Formula & Functional & Remark & ΔE at the most stable site, relative to an adatom on the defect-free sheet [eV] & Energy relative to an adatom on the pristine sheet at the transition state for passing through [eV] \\
\hline
one Pt atom on free-standing monolayer 1H-MoS2 with two S vacancies, one in each face and as close as they can be, at 6% biaxial tension & RPBE on r2SCAN+rVV10 geometries & the same calculation in r2SCAN+rVV10 missed its lab check & -2.73 & -2.79 \\